Computed values

rVV10 predicts that C<sub>6</sub>Ge<sub>2</sub>Si<sub>3</sub>Sn in P-62m has a m<sub>e</sub>* of 0.46 m0.
r2SCAN gives Al<sub>4</sub>O<sub>8</sub>PbSn in Pm a m<sub>e</sub>* of 0.82 m0.
PBEsol predicts that a sheet of AlIn<sub>5</sub>Te<sub>6</sub> has a m<sub>e</sub>* of 0.37 m0.
r2SCAN predicts that CaN<sub>4</sub>Sr<sub>3</sub>Zn<sub>2</sub> in Amm2 has a m<sub>e</sub>* of 0.38 m0.
PBE+D3(BJ) gives Bi2TeSSe in Pm a m<sub>e</sub>* of 0.17 m0.
LDA predicts that a sheet of Ga4Se3S in Cm (2 layers) has a m<sub>e</sub>* of 0.15 m0.
revPBE gives NaAgCo2O4 in P-1 (remark: doubtful) a m<sub>e</sub>* of 0.74 m0.
r2SCAN gives CsK<sub>3</sub>Na<sub>4</sub>Se<sub>4</sub> in P-43m a m<sub>e</sub>* of 0.31 m0.